DFT results

Within RPBE on rescaled rev-vdW-DF2 geometries, S substituting for one Cu atom at a depth of 3.6 Å in Cu(100) (remark: the same calculation in rev-vdW-DF2 missed its lab check on pure metals) is found to have a S_Cu defect formation energy with chemical potentials from gas-phase H2S minus H2 for S and the elemental solid for Cu of 1.14 eV and a segregation energy relative to the equivalent site 5.4 Å below the surface (negative if this site is favored) of 0.08 eV.
Within ωB97M-V//ωB97X-D3(BJ), the gas-phase dissociation n-C5H12 → CH3CH2CHCH2CH3 + H (parent molecule: pentane) (remark: not checked against measurements) is found to have a BDE at 0 K of 4.16 eV.
t-HfO2:Y (P42/nmc) with 6.25% Y on the cation sublattice and 1.56% charge-compensating V_O on the O sublattice (on a (111) polar-phase template at -2% epitaxial strain, in its own energetically favored orientation, one Hf30Y2O63 quasirandom configuration) was studied in LDA (remark: not checked against measurements; the tetragonal cell is distorted, and is tetragonal only on average), where its smallest of the three pseudocubic lattice parameters equals 5.006 Å, its middle pseudocubic lattice parameter equals 5.018 Å and its longest edge of the pseudocubic cell equals 5.110 Å.
One impact of a neutral 50 eV Ar atom on bare Si(100), with buckled dimers (p(2×2)) (incident at 75° from the normal, on a line that passes 1.56 Å from Si at the top and 1.55 Å from Si 0.7 Å below the top, slab at 0 K, depths below the host's highest atom, negative above it) was studied in r2SCAN molecular dynamics (remark: one trajectory, not a mean), where its E_kin,slab(t = 25.9 fs) equals 0.00 eV, its E_kin,slab(t = 30.1 fs) equals 0.03 eV, its E_kin,slab(t = 38.8 fs) equals 1.16 eV, its E_kin,slab(t = 52 fs) equals 3.53 eV, its E_kin,slab(t = 79.2 fs) equals 4.13 eV and its E_kin,slab(t = 106.1 fs) equals 2.36 eV.
Within RPBE//rev-vdW-DF2, the fragmentation of surface-bound SiI3N(C(CH3)(NCH(CH3)2))(CH(CH3)2) into the adsorbates N,N'-diisopropylacetamidinate and SiI3 on the nickel/silicon-terminated (111) face of NiSi (iPr-amd: N,N'-diisopropylacetamidinate) (remark: not checked against measurements; a lower, chelated state may have been missed) is found to have a reaction energy with each species adsorbed separately of -1.80 eV.
a Si dangling bond with threefold C back-bonding near the nitrided SiO2/4H-SiC interfaces on the polar c-plane faces (0.7 Å into the 4H-SiC from interface 1, the Si face, (0001), of 4H-SiC against nitrided SiO2, total charge 0, reaction: Si• + HF → Si-F + H) was studied in HSE06 (remark: one path at one site in one model; the products have a lower arrangement; not checked against measurements), where its activation energy for the reverse reaction, E_a,r equals 1.06 eV.
Within HISS, O-vacancy defect near the interface of an amorphous Al2O3 film on amorphous InGa3Zn2O8 (0.7 Å into the amorphous Al2O3 from interface 1, total charge +2, reaction: H in the O vacancy + H on a nearby anion → the vacancy + H2) (remark: one path at one site in one model; not checked against measurements) is found to have a forward activation energy of 0.94 eV, an activation energy for the reverse reaction, E_a,r of 0.75 eV and a ΔE = E_final − E_initial of 0.18 eV.
Within r²SCAN, amorphous In-Zn-O (In:Zn = 5:1) containing one interstitial O2 molecule (charge 0, as a triplet O2 molecule, with O bonded to In at 2.37 Å, In at 2.44 Å, and O bonded to no metal) (remark: a learned potential made the glass) is found to have a bond distance R_O–O of 1.227 Å, a highest harmonic wavenumber of the defect with the host atoms frozen of 1403 cm⁻¹ and a Bader charge averaged over those O atoms of -0.11 e.